First-principles data

Calculations on SiC7 in P-43m (+1.6% biaxial strain parallel to (001)) with PBEsol yield an atomic volume of 7.0 Å3/atom.
With r2SCAN, we obtain for Pb3CdTe4 in Pm-3m (+2.4% biaxial strain parallel to (001)) (remark: doubtful: the k-mesh, or the interpolation on it, may be too coarse) a density of states within about 0.2 eV of the Fermi energy of 0.071 states/eV per atom.